Cl3 Re6 Se8 Tl1 in P-1 was studied in r2SCAN, where its me* at 11° from the (100) plane normal equals 4.1 m₀, its electron effective mass along a direction 8° from [001] equals 7.5 m₀ and its me* at 2° from the (010) plane normal equals 45 m₀.

C4H7N5O2 in P2_1/c was studied in r2SCAN+rVV10, where its electron effective mass along a direction 17° from [101] equals 1.3 m₀, its electron effective mass along the b axis equals 13 m₀ and its electron effective mass along a direction 19° from [10−1] equals 15 m₀.

Mg1 O12 W4 in P1 was studied in r2SCAN+U, where its electron effective mass along a direction 20° from [1−10] equals 0.62 m₀, its electron effective mass along a direction 23° from [110] equals 1.4 m₀ and its electron m* (∥ c) equals 32 m₀.

Within r2SCAN+U, Mn3 Ni1 O8 in R-3m is found to have an effective mass of electrons in the (001) plane of 2.0 m₀ and an electron m* (∥ c) of 0.94 m₀.

Within r2SCAN+rVV10, C11H8N4O7 in P-1 is found to have a me* at 4° from the (010) plane normal of 4.9 m₀, a me* (3° from c*) of 9.4 m₀ and an electron effective mass in a direction tilted 3 degrees from the a axis of 25 m₀.

B2 Ca1 Ge1 O6 in R-3 was studied in r2SCAN, where its effective mass of electrons in the (001) plane equals 1.0 m₀ and its electron m* (∥ c) equals 3.9 m₀.

Within r2SCAN, BaAg2SiO4 in I-42m is found to have an effective mass of electrons in the (001) plane of 0.34 m₀ and an electron m* (∥ c) of 0.44 m₀.

Ba4 Nb2 O12 Tc1 in R3m was studied in r2SCAN, where its effective mass of electrons in the (001) plane equals 9.8 m₀ and its electron m* (∥ c) equals 19 m₀.